vdW-DF2 run on ScMg7 [I4/mmm, #139], Va_{Sc}^{×}, 72-atom cell finished: density of states within about 0.4 eV of the Fermi level = 0.577 states/eV per atom
DFT (LDA) run on AuCuIr2Ba4 [Pm, #6] finished: density of states within about 0.4 eV of the Fermi level = 0.655 states/eV per atom
TM run on Ti3WZrC5 [R3m, #160], W_{Zr}^{×}, 40-atom cell finished: density of states within about 0.4 eV of the Fermi level = 0.294 states/eV per atom
DFT-PBEsol run on Ga2InTi9N3 [P-3m1, #164] finished: density of states within about 0.4 eV of the Fermi level = 1.069 states/eV per atom
mBEEF run on CrW [Pm-3m, #221] finished: density of states within about 0.4 eV of the Fermi level = 0.474 states/eV per atom
HSEsol run on L12 Pd3V, Sr_{V}, 1 in 8 finished: density of states within about 0.4 eV of the Fermi level = 0.594 states/eV per atom, spin polarisation near the Fermi level = 45.32 %, net spin moment of the cell = 11.53 μB, largest spin moment on one atom = 2.103 μB
DFT-PBEsol run on Ti2GeN [R-3m, #166], Ga_{Ge}, 1 in 7 finished: density of states within about 0.4 eV of the Fermi level = 0.627 states/eV per atom
DFT-r2SCAN run on Ag3Au [C2/m, #12], Va_{Au}^{×}, 36-atom cell finished: density of states within about 0.4 eV of the Fermi level = 0.258 states/eV per atom
r²SCAN+SOC run on Au3Ni3Te8 [R-3m, #166] finished: density of states within about 0.4 eV of the Fermi level = 0.611 states/eV per atom
DFT-r2SCAN run on Co2NbTe3 [P21/m, #11] finished: density of states within about 0.4 eV of the Fermi level = 0.458 states/eV per atom, spin polarisation near the Fermi level = -43.25 %, largest spin moment on one atom = 1.637 μB
r²SCAN+SOC run on SnGa2Y5 [Fmmm, #69], Va_{Y}^{×} (3-fold site), 32-atom cell finished: density of states within about 0.4 eV of the Fermi level = 0.786 states/eV per atom
DFT-r2SCAN run on Ni3CaO4 [Pm-3n, #223], Va_{Ni}^{×}, 32-atom cell finished: density of states within about 0.4 eV of the Fermi level = 0.183 states/eV per atom, spin polarisation near the Fermi level = -27.36 %, net spin moment of the cell = 3.784 μB, largest spin moment on one atom = 1.146 μB
DFT (LDA) run on BiSb2GaTe6 [Cm, #8], Va_{Te}^{×} (site 5 of 6), 30-atom cell (remark: doubtful: the average over energy may be far from the value at the Fermi level itself, and can even change the other way) finished: density of states within about 0.4 eV of the Fermi level = 0.331 states/eV per atom
DFT-PBEsol run on AuMoTi2 [P4/mmm, #123], Va_{Au}^{×}, 32-atom cell finished: density of states within about 0.4 eV of the Fermi level = 0.872 states/eV per atom
DFT-r2SCAN run on AgAu6Mg [P-6m2, #187], Cd_{Au} (site 2 of 2), 1 in 18 (remark: doubtful) finished: density of states within about 0.4 eV of the Fermi level = 0.308 states/eV per atom
DFT-HSE06 run on TiHf3C2N2 [C2/m, #12], Va_{Hf}^{×} (site 4 of 4), 48-atom cell finished: density of states within about 0.4 eV of the Fermi level = 0.199 states/eV per atom
DFT-HSE06 run on BiScSe [P4/nmm, #129], Bi_{Se}^{×}, 24-atom cell finished: density of states within about 0.4 eV of the Fermi level = 0.381 states/eV per atom
DFT-HSE06 run on La2Cu3Al [P63/mmc], neutral Cu vacancy, 36-atom cell finished: density of states within about 0.4 eV of the Fermi level = 0.404 states/eV per atom
r²SCAN-L run on Co3MoSi4 [R3, #146], Ga_{Si} (next to 6 Co, 1 Mo and 6 Si), 1 in 16 finished: density of states within about 0.4 eV of the Fermi level = 0.758 states/eV per atom
DFT (LDA) run on AgAu6Zr [C2/m, #12], Va_{Au}^{×} (next to 2 Ag, 8 Au and 2 Zr), 32-atom cell finished: density of states within about 0.4 eV of the Fermi level = 0.414 states/eV per atom
DFT-PBEsol run on CuNi6Ir [P4/mmm, #123], Zn_{Ir}, 1 in 4 finished: density of states within about 0.4 eV of the Fermi level = 1.441 states/eV per atom, spin polarisation near the Fermi level = -23.92 %, net spin moment of the cell = 9.746 μB, largest spin moment on one atom = 0.466 μB
vdW-DF3-opt2 run on BaCu4P2 [R-3m] finished: density of states within about 0.4 eV of the Fermi level = 0.275 states/eV per atom
TM run on SrRh2B2N [I4/mmm], neutral N vacancy, 30-atom cell finished: density of states within about 0.4 eV of the Fermi level = 0.229 states/eV per atom
DFT-PBEsol run on Pd2ZrSi2 [I4/mmm, #139], Ge_{Si}, 1 in 10 finished: density of states within about 0.4 eV of the Fermi level = 0.517 states/eV per atom